Computed values

crystal  symmetry  functional  result
Sc3Pt2Sn3  P6_3/mcm  r2SCAN meta-GGA  net moment 0.00 μB/atom
Ti3Fe3Ge2Si  P-62m  r2SCAN meta-GGA  shear modulus 90 GPa; Young's modulus 224 GPa
BaAlSn  P-6m2  r2SCAN+rVV10  volume 32.1 Å³/atom
potassium tetrafluoroaurate  I4/mcm  HSE06 hybrid DFT  calculated band gap 4.61 eV
LiAgCu2O4  C2/m  r2SCAN+rVV10  calculated least direct gap 0.53 eV
rubidium tin trichloride  R3c  HSEsol  calculated least direct gap 3.59 eV; density 3.12 g/cm³; energy above competing phases 13 meV/atom
NaBiMgIrO6  P2_1  r2SCAN meta-GGA  density 7.69 g/cm³; energy above competing phases -1 meV/atom; cohesive energy 4.46 eV/atom
Co3Be3BP2  P-62m  r2SCAN meta-GGA  volume 9.1 Å³/atom